DFT results

Formula, Symmetry, Method, Result
Y-Pd-Zn compound YPd4Zn3, "R-3m, No. 166", r2SCAN, colour parameter L* 79; a* coordinate in CIELAB color space 7; colour coordinate b* 10; C* value in CIELAB color space 12
SrYSe2 (strontium yttrium selenide), "R-3m, No. 166", r2SCAN+rVV10, Sr 4d projected DOS at the Fermi level (states/eV per Sr atom) 0.34; Y 4d projected DOS at the Fermi level (states/eV per Y atom) 0.95; Se 4p projected DOS at the Fermi level (states/eV per Se atom) 0.061
V3Ir4Al8, Pm-3m, r2SCAN, Vzz at the V nucleus 0.15 ×10²¹ V/m²; V-site field-gradient asymmetry parameter 0.00; V quadrupolar coupling constant CQ (absolute value) 0.187 MHz; highest-frequency V NQR line 0.040 MHz; Vzz at the Al nucleus 1.79 ×10²¹ V/m²; Al-site field-gradient asymmetry parameter 0.00
Ca-Ag-Ga compound Ca3Ag8Ga3, "Immm, No. 71", r2SCAN, enthalpy of formation -0.21 eV per atom